First-principles data

Q: What does harmonic transition-state theory on r2SCAN+rVV10//rev-vdW-DF2 give for the reaction Cu(dmap)2* → Cu(CH3N(CH3)CH2C(CH3)O)(dmap)* + H* on Cu(111) (dmap: 1-dimethylamino-2-propoxide) (remark: the same calculation in rev-vdW-DF2 missed its lab check on barriers)?
A: The 200 °C forward rate constant, log10(k/s⁻¹) is 6.6, the 300 °C forward rate constant, log10(k/s⁻¹) is 7.8, the 400 °C forward rate constant, log10(k/s⁻¹) is 8.7, the 300 °C reverse rate constant per site at unit coverages, log10(k/s⁻¹) is 6.1 and the log10 of the reaction probability per incident gas molecule at 300 °C is 0.0.

Q: What does harmonic transition-state theory on optB88-vdW//rev-vdW-DF2 give for dissociation of adsorbed O$_2$ into 2 adsorbed O atoms on Ru(10$\bar{1}$5) (remark: the same calculation in rev-vdW-DF2 missed its lab check on barriers; it probably has a faster way to split)?
A: The 200 °C forward rate constant, log10(k/s⁻¹) is 13.0, the 300 °C forward rate constant, log10(k/s⁻¹) is 13.1, the 400 °C forward rate constant, log10(k/s⁻¹) is 13.1, the 300 °C reverse rate constant per site at unit coverages, log10(k/s⁻¹) is -17.7 and the log10 of the reaction probability per incident gas molecule at 300 °C is 0.0.